DFT results

## CoPdB2 (Pmc2_1, #26), (1,1) superlattice
HSE06 results
average volume per atom: 9 Å³/atom